Simulation summary

SrMnOS (Pmmm, No. 47) by PET-OMat-S (machine-learned potential) => frequency of the lowest Γ-point optical mode (negative values denote imaginary frequencies) -153.5 cm⁻¹
Cu$_3$Mn (Pmmm, No. 47) by MACE-MPA-0 (machine-learned potential) (remark: not the ground state) => frequency of the lowest Γ-point optical mode (negative values denote imaginary frequencies) 120.5 cm⁻¹
Mg$_4$Se$_3$S (P$\bar{4}$3m, No. 215) by DFT (PBEsol) => frequency of the lowest Γ-point optical mode (negative values denote imaginary frequencies) 77.06 cm⁻¹
Cs$_2$WI$_6$ (Fm$\bar{3}$m, No. 225) by DFT (PBEsol) => frequency of the lowest Γ-point optical mode (negative values denote imaginary frequencies) 28.43 cm⁻¹
InGaSe$_3$ (P6$_3$/mmc, No. 194) by PET-MAD-S 1.6+D3(BJ) (machine-learned potential) => frequency of the lowest Γ-point optical mode (negative values denote imaginary frequencies) -131.8 cm⁻¹
GaSn (I$\bar{4}$m2, No. 119) by optB88-vdW => frequency of the lowest Γ-point optical mode (negative values denote imaginary frequencies) 34.16 cm⁻¹
PtAgCu$_2$ (C2/m, No. 12) by SevenNet-0 (machine-learned potential) => frequency of the lowest Γ-point optical mode (negative values denote imaginary frequencies) 80.99 cm⁻¹
TaAsCl, 2D slab, uniaxial strain of +3.2% parallel to the shortest primitive vector by DFT (PBE) (remark: doubtful: the cells may differ in a second way, such as a distortion that only some of them made, so their differences needn't come from the stated change) => frequency of the lowest Γ-point optical mode (negative values denote imaginary frequencies) 81.22 cm⁻¹
Cs$_3$LuBr$_6$ (Fm$\bar{3}$m, No. 225) by PET-OMAD-S (machine-learned potential) => frequency of the lowest Γ-point optical mode (negative values denote imaginary frequencies) -50.93 cm⁻¹
Hf2ZrO6 (Immm) by DFT (PBEsol) => frequency of the lowest Γ-point optical mode (negative values denote imaginary frequencies) 95.89 cm⁻¹
B20 CoGe by PET-OMat-S (machine-learned potential) => frequency of the lowest Γ-point optical mode (negative values denote imaginary frequencies) 128.3 cm⁻¹
Sc$_2$GaN$_3$ (P$\bar{3}$m1, No. 164), +1% biaxial strain parallel to (0001) by DFT (PBEsol) => frequency of the lowest Γ-point optical mode (negative values denote imaginary frequencies) 114.3 cm⁻¹, direction-averaged optical dielectric constant 9.731, n$_∞$ (orientational average) 3.119
AuScF$_4$ (R$\bar{3}$m, No. 166) by DFT (PBE) => frequency of the lowest Γ-point optical mode (negative values denote imaginary frequencies) 70.41 cm⁻¹
Ag$_3$FBr$_2$ (P$\bar{3}$m1, No. 164) by RPBE => frequency of the lowest Γ-point optical mode (negative values denote imaginary frequencies) 26.50 cm⁻¹
2H-CuInO$_2$ (P6$_3$/mmc, No. 194), (0001) in-plane biaxial strain of -3.6%, no out-of-plane cell relaxation by DFT (LDA) => frequency of the lowest Γ-point optical mode (negative values denote imaginary frequencies) 24.80 cm⁻¹
MgCdSe2 (P3m1) by PET-OMat-S (machine-learned potential) => frequency of the lowest Γ-point optical mode (negative values denote imaginary frequencies) 46.78 cm⁻¹
PtAl2 (Fm-3m), on the lattice of PtIn2 by DFT (PBE) => frequency of the lowest Γ-point optical mode (negative values denote imaginary frequencies) 89.93 cm⁻¹
Cd$_3$Se$_2$Te (P3m1, No. 156), +1% biaxial strain parallel to (0001) by DFT (PBEsol) => frequency of the lowest Γ-point optical mode (negative values denote imaginary frequencies) 27.05 cm⁻¹
ZrSe$_2$ (P4$_2$/nmc, No. 137) by PET-MAD-S 1.6 (machine-learned potential) => frequency of the lowest Γ-point optical mode (negative values denote imaginary frequencies) -47.68 cm⁻¹
Mg$_2$Cu$_2$S$_3$Se (P3m1, No. 156) by SevenNet-l3i5 (machine-learned potential) => frequency of the lowest Γ-point optical mode (negative values denote imaginary frequencies) 41.41 cm⁻¹
ThTc$_2$Si$_2$ (I4/mmm, No. 139) by DFT (r2SCAN) => frequency of the lowest Γ-point optical mode (negative values denote imaginary frequencies) 77.29 cm⁻¹
Rb$_4$GaTaF$_{12}$ (P$\bar{3}$m1, No. 164) by PET-MAD-S 1.6 (machine-learned potential) => frequency of the lowest Γ-point optical mode (negative values denote imaginary frequencies) 47.22 cm⁻¹
W$_2$MoSi$_6$ (C222, No. 21), +2% biaxial strain parallel to (001) by CHGNet 0.3.0 (machine-learned potential) => frequency of the lowest Γ-point optical mode (negative values denote imaginary frequencies) 39.57 cm⁻¹
wurtzite InP (P63mc) by DFT (PBEsol) => frequency of the lowest Γ-point optical mode (negative values denote imaginary frequencies) 50.14 cm⁻¹
Ga2AlP3 (I-4m2), -2.4% biaxial strain in the (001) plane, other dimensions held by DFT (PBE) => frequency of the lowest Γ-point optical mode (negative values denote imaginary frequencies) 93.96 cm⁻¹
SnGe2SiO8 (C2/m) by rigid-ion Morse (force field) => frequency of the lowest Γ-point optical mode (negative values denote imaginary frequencies) 144.0 cm⁻¹
LaTi$_2$RuO$_6$ (Cm, No. 8) by SevenNet-l3i5 (machine-learned potential) (remark: doubtful) => frequency of the lowest Γ-point optical mode (negative values denote imaginary frequencies) -177.4 cm⁻¹
epsilon-InSe by PBE+D3(BJ) => frequency of the lowest Γ-point optical mode (negative values denote imaginary frequencies) 20.05 cm⁻¹
Li$_2$CuI$_3$ (P$\bar{3}$m1, No. 164) by DFT (PBEsol) => frequency of the lowest Γ-point optical mode (negative values denote imaginary frequencies) 27.46 cm⁻¹, direction-averaged optical dielectric constant 5.712
MgZn$_2$Se$_3$ (P3m1, No. 156) by MACE-MPA-0 (machine-learned potential) => frequency of the lowest Γ-point optical mode (negative values denote imaginary frequencies) 29.34 cm⁻¹
Ta$_4$CrC$_5$ (R$\bar{3}$m, No. 166) by PET-OMat-S (machine-learned potential) => frequency of the lowest Γ-point optical mode (negative values denote imaginary frequencies) 75.08 cm⁻¹
MoSSe, 2D slab by MACE-MPA-0 (machine-learned potential) => frequency of the lowest Γ-point optical mode (negative values denote imaginary frequencies) 103.1 cm⁻¹